Crystal  Symmetry  Case  Functional  Result
ZnMnO2  P4_12_12  -  r2SCAN+U  site magnetic moment (max.) 4.01 μB; magnetization 0.00 T; lowest energy among non-FM spin configurations, referenced to FM -63 meV per magnetic atom
ilmenite-type CuVO3  R-3  -  r2SCAN  mean atomic volume 9.9 A^3/atom
alpha″-Fe8N  -  double counting: fixed, kelvin: 600  PBEsol+DMFT at 600 K with a fixed double counting  percentage of magnetic-ion-derived states at the poorer edge of the DMFT gap Eg, reported as 0 if Eg is zero or set by a wide band 0.0 %; DMFT average long-lived local moment per Fe atom 1.8 μB
Ti2IrB2  P4/mbm  -  r2SCAN  modulus of rigidity (G) 195 GPa; Young's modulus 468 GPa